We ran HSE06 hybrid DFT on substitutional silicon on the hafnium site adjacent to substitutional silicon on the hafnium site in m-HfO2 (spin state with total moment 1 μB for defect charge -1 and 0 μB for defect charge -2) (remark: one charge is never the lowest (negative U); the host also self-traps holes; such values missed their lab check) and found that its PL FWHM (0 K, hole capture, initial charge -2) is 0.60 eV.